Calculated properties

With DFT-r2SCAN, we obtain for Zr3Pd4Bi4 [P-43m] an atomic volume of 24 A^3/atom.